DFT results

At the r²SCAN level, Sc3NiGa2Al3 (P31m) shows a D(E) averaged from about 0.4 eV below to about 0.4 eV above EF of 0.295 states/eV per atom. According to PET-OMat-S (machine-learned potential), intermetallic WNi3Ru (Cm, no. 8) has a vt (polycrystal) of 2.793 km/s and a Debye characteristic temperature from elastic data of 402.2 K. According to SevenNet-0 (machine-learned potential), a (010)-oriented Pb5S2SeTe2 surface (Imm2, no. 44) (12.4 Å film) has an E_surf of 0.09 J m⁻². At the r²SCAN level, the point defect Te(P) in a sheet of LiAlP2S6 (1 in 8) shows an ionization potential (IP) of 5.86 eV. At the GGA-PBEsol level, PbSbO2I (P2_1/m, no. 11) shows a bulk modulus K of 34 GPa. According to r²SCAN, the neutral point defect In(Ga) in intermetallic La3In3Ga (P-1, no. 2) (28-atom cell, from the pure elements) has an E_form of 0.14 eV. At the HSE level, the (010) facet of yttrium iridium boride (YIr2B2) (Fddd, no. 70) (4.6 Å film) shows a calculated band gap of 0.00 eV. At the GGA-PBEsol level, strontium scandium bismuth oxide (Sr2ScBiO6) (R-3, no. 148) shows a ΔEf of -2.52 eV/atom. According to r²SCAN, the (010) facet of barium copper telluride (BaCu2Te2) (Pnma, no. 62) (4.4 Å film) has an ionization potential (IP) of 3.88 eV. At the BLYP level, a neutral Al vacancy (next to 8 Al, 2 Mo, 1 Ta and 1 Ti) in TiTaMo2Al8 (Imm2) (36-atom cell) shows a D(E) averaged from about 0.4 eV below to about 0.4 eV above EF of 0.581 states/eV per atom. At the HSE level, intermetallic Re2WNi12 (I4/m, no. 87) shows a ΔEf of 0.09 eV/atom. According to r²SCAN, the point defect Bi(S) (site 2 of 6) in Mg3Cd4S6Se (Cm, no. 8) (1 in 12) has a calculated widest band gap in the vicinity of the Fermi level of 0.580 eV and a calculated highest occupied to lowest unoccupied eigenvalue gap of 0.580 eV. According to r²SCAN, the neutral point defect Vac(Ga) (site 6 of 6) in ordered Ga0.75Al0.25As (R3m, no. 160) (48-atom cell) has a mean outward relaxation of the nearest neighbours around the defect of -0.202 angstrom and a largest displacement of a host atom of 0.225 angstrom. At the GGA-PBEsol level, GaInAsSb (P2/m, no. 10) shows a D(E) averaged from about 0.4 eV below to about 0.4 eV above EF of 0.210 states/eV per atom. At the rMS-RPBEl level, a (001)-oriented intermetallic Mg2IrZn2 surface (C2/c, no. 15) (13.2 Å film) (remark: doubtful: it includes the strain energy of another functional's geometry) shows an E_surf of 1.19 J m⁻². At the r²SCAN level, the point defect Bi(Ge) in Li2ZnGeS4 (Pc, no. 7) (1 in 4) shows a ΔE_sub of 1.85 eV. At the r²SCAN level, MgCd5S4Te2 (P3m1, no. 156) shows a lattice parameter along the a axis of 4.308 angstrom and a cell length c of 20.99 angstrom. At the HSE level, the (001) facet of strontium titanium fluoride (SrTiF6) (Fm-3m, no. 225) (12.8 Å film) shows a calculated band gap of 6.86 eV. According to r²SCAN, Sb substituting for Ti (3-fold site) in Ti3AlC2 (P63/mmc) (1 in 24) has a D(E) averaged from about 0.4 eV below to about 0.4 eV above EF of 0.315 states/eV per atom. At the r2SCAN+D4 level, a (11-20)-oriented intermetallic Ag3Cu surface (P-6m2, no. 187) (5.6 Å film) shows a D(E) averaged from about 0.2 eV below to about 0.2 eV above EF of 0.361 states/eV per atom. At the HSE level, the neutral point defect Ga(Zn) (next to 2 Ga and 1 Zn) in intermetallic Ba3Zn4Ga2 (C2/m, no. 12) (27-atom cell, from the pure elements) (remark: doubtful: it includes the strain energy of another functional's geometry) shows an E_form of -0.60 eV. At the HSE12s level, a neutral W-on-Pt antisite in W2CoPt (I4/mmm) (36-atom cell) shows a D(E) averaged from about 0.4 eV below to about 0.4 eV above EF of 0.423 states/eV per atom. At the PET-OMAD-S+D3(BJ) (machine-learned potential) level, BaSeS (Cc) shows a bulk modulus K of 36 GPa. According to HSE, the point defect I(Se) in a sheet of InGaSeTe (1 in 9) has a calculated widest band gap in the vicinity of the Fermi level of 1.110 eV, a net spin magnetic moment per cell of 1 μB and a maximum site-projected spin moment of 0.055 μB.